First-principles data

Formula; Space group; Case; Theory; Remark; Result
a-InGaZnO4 at a low density of 4.75 g/cm³; -; O atom (bonded to 2 In and 1 Ga at 1.82 to 2.16 Å), sample 7, generated by quenching, no defect introduced; HSE06 on r2SCAN geometries; "such values missed their lab check; a learned potential made the glass"; ¹⁷O C_Q 5.16 MHz
protonation of adsorbed acac by HCOOH* to form Hacac* and HCOO* on Ru(10-15); -; Hacac: acetylacetone (enol), acac: acetylacetonate; rev-vdW-DF2; the barrier may be too low, as DFT didn't follow the whole path; "stretched O-H bond length in the TS geometry (bond breaking) 1.27 Å; r(O···H) of the newly forming bond in the transition structure 1.18 Å; TS imaginary mode frequency with a frozen slab (absolute value) 700 1/cm; q_ads(TS), net Bader charge -1.22 e; ΔZPE‡ (forward) -0.11 eV"
alpha-quartz SiO2; P3221, #154; point defect Se_O; DD-RSH-CAM; -; "E_ZPL (electron capture, initial charge +1) 6.89 eV; relaxation energy for electron capture in charge state +1 1.06 eV; avg. phonon energy (e⁻ capture at q = +1) 91 meV; lower bound on the Huang–Rhys factor S for electron capture in charge state +1 11.7; classical energy barrier to non-radiative electron capture by the defect in charge state +1 8.00 eV; photoluminescence peak energy for radiative recombination of a conduction-band electron with the defect in charge state +1 5.83 eV"
amorphous HfO2 with 6.7 OH/nm²; -; inhibitor layer of trichloro(propyl)silane (bound by Si(nPr)Cl3 + H* → SiC3H7Cl2* + HCl), 1.19 nm² supercell; ωB97M-V//r2SCAN+rVV10; "r2SCAN+rVV10 missed its lab check on layers' densities and losses; one patch of a glass that a learned potential made"; areal density at saturation (limit: no sites left, or further molecules bound more than 0.8 eV less strongly than the first) 2.5 molecules per nm²
Si; -; (C_i–B_Si) defect complex, charge 0, spin 1/2, about C2v symmetry, nucleus: Si with 1 B at 2.04 Å and 3 Si at 2.34 to 2.39 Å, 2.97 Å from the atom with the most spin, mean of 2 alike; r2SCAN on HSE06 geometries; the isotropic part lacks core polarization; "²⁹Si isotropic hf coupling (A_xx + A_yy + A_zz)/3 -128 MHz; ²⁹Si anisotropic HFCC A_aniso (A∥ = A_iso + 2A_aniso) -7.44 MHz"
clean molybdenum (110) surface; -; C6H6 adsorbed, 1.12 nm² supercell; RPBE//r2SCAN+rVV10; not checked against measurements; molecular ΔE_ads (negative for binding) -0.93 eV